At the PBE+D3(BJ) level, In on the Mo site in 2H-molybdenum disulphide (space group P6_3/mmc, hexagonal) (1 out of 8) shows a substitution energy of 5.58 eV.